| Compound | Case | Functional | Remark | Chemisorption or physisorption energy (negative if bound) [eV] |
|---|---|---|---|---|
| H2 adsorbed at Ru(10-15) with 2.4 nm⁻² of pre-adsorbed Me-amd | 1.69 nm² cell, Me-amd: N,N'-dimethylacetamidinate | r2SCAN+rVV10//rev-vdW-DF2 | the same calculation in rev-vdW-DF2 missed its lab check on clean surfaces; an adsorbed state may be short-lived; it may split as it lands | -0.59 |